First-principles data

compound	system	functional	remark	ΔE<sub>r</sub> for forming the adsorbed products from the non-interacting reactants [eV]
clean Ru(0001) surface	reaction SiH3(NiPr2) → SiH2(NiPr2)* + H* (SiH3(NiPr2) = (diisopropylamino)silane) at a full inhibitor layer of aniline (bound by aniline → C6H6N* + ½ H2; 1.9 per nm²), less one molecule per cell,, 1.57 nm² of surface per supercell	r2SCAN+rVV10	not checked against measurements; other bonds change too	-4.50